According to MACE-MPA-0 (machine-learned potential), Zr6CoInSb in P-62m has a mean atomic volume of 21.3 Å³/atom. At the r2SCAN+D4 level, a nanosheet of ordered In0.5Ga0.5S in P6_3mc (thickness of 4 layers) shows a calculated electronic band gap of 1.07 eV. According to DFT (PBEsol), a (110)-oriented CoNiGeSi surface in Pmm2 (d_slab = 4.4 Å) has a workfunction of 4.93 eV. According to PET-MAD-S 1.6 (machine-learned potential), a neutral vacant N site (VN) in γ-germanium nitride in Fd-3m (supercell of 28 atoms, under nitrogen-rich conditions) has an E_form of 2.21 eV. According to HSEsol, a (11-20)-oriented PbCdSeTe surface in R3m (d_slab = 8.5 Å) has an ionization potential (IP) of 5.23 eV. At the HSE06@PBE level, a sheet of In6Se5S in Cm (1 layer) (remark: doubtful) shows an ionization potential (IP) of 6.53 eV. As measured, bulk ScN (Fm-3m) has a band gap of 0.9 eV. According to optB88-vdW, a (001)-oriented B1 scandium nitride surface (d_slab = 9.0 Å) has a calculated electronic band gap of 0.15 eV. According to DFT (PBEsol), Al2InGa3Sb6 in Cm has a GH of 27.70 GPa, an E_Hill of 70.19 GPa, a Voigt-Reuss-Hill Poisson ratio ν_VRH of 0.267, a Vickers hardness (empirical model) of 4.182 GPa, a polycrystalline longitudinal sound velocity of 4.109 km/s and an aggregate shear-wave velocity VS of 2.316 km/s. Measurements on Al (fcc, Fm-3m) find a mean surface energy of 1.169 J/m² (polycrystal, ultrasonic measurement). According to DFT (r2SCAN), a (110)-oriented aluminum surface (d_slab = 7.1 Å) (remark: doubtful: it includes the strain energy of another functional's geometry) has an E_surf of 1.06 J m⁻². According to PBE+D3(BJ), the (0001) surface of alpha-quartz GeO2 in P3121 (7.6 Å film) has an ionization potential (IP) of 8.03 eV. At the DFT (PBE) level, a neutral S-on-Se antisite in ZrWS3Se in P3m1 (24-atom cell) shows an average DOS within approximately ±0.4 eV of the Fermi level of 0.191 states/eV per atom. At the DFT (PBEsol) level, CaAs2O6 in P-31m shows a mean atomic volume of 11.6 Å³/atom. At the DFT (r2SCAN) level, MoSi4C5 in R3m (remark: doubtful: the average over energy may be far from the value at the Fermi level itself, and can even change the other way) shows an average DOS within approximately ±0.4 eV of the Fermi level of 0.174 states/eV per atom. At the DFT (PBE) level, Zr4TaC5 in I4/mmm (remark: doubtful: it includes the strain energy of another functional's geometry) shows an E_f of -0.87 eV/atom. According to DFT (PBE), ScZnAlO4 in R3m has an electron effective mass m* of 0.42 m_0. According to hybrid DFT (HSE06), a (11-20)-oriented K4ZnP2 surface in R-3m (d_slab = 11.3 Å) has a calculated minimum vertical band gap of 1.114 eV. At the PBE+rVV10L level, a (010)-oriented gallium surface in Cmce (d_slab = 15.5 Å) (remark: doubtful) shows an average DOS within approximately ±0.2 eV of the Fermi level of 0.503 states/eV per atom. According to PBE0@PBE, a (100)-oriented orthorhombic zinc chloride surface (d_slab = 6.4 Å) has a calculated minimum vertical band gap of 6.703 eV. At the DFT (PBEsol) level, ordered Si0.5Sn0.125Ge0.375 in Pm-3m shows a bulk modulus K of 86 GPa. At the BLYP level, a substitutional Pb impurity at the Al site (PbAl) in KAlSeTe in Fmmm (sublattice concentration 1/8) (remark: doubtful) shows a net μ_spin per cell of 0.126 Bohr magnetons and a largest atomic spin magnetic moment of 0.013 Bohr magnetons. At the r2SCAN+rVV10 level, a substitutional Pb impurity at the Ir site (PbIr) in LaIrGe in I4_1md (sublattice concentration 1/10) (remark: doubtful: it includes the strain energy of another functional's geometry) shows a ΔE_sub of 1.25 eV. According to DFT (PBEsol), ordered PbTe0.5Se0.5 in P4/mmm has a mixing energy relative to PbTe and PbSe in the Fm-3m structure of 34.14 meV atom⁻¹. At the DFT (r2SCAN) level, MgZn4Te5 in R3m shows a mean atomic volume of 29.6 Å³/atom. According to r2SCAN+rVV10, a nanosheet of 3R-tungsten disulfide in R3m (thickness of 4 layers) has a harmonic average of the effective mass of holes over crystal directions of 0.723 m_0.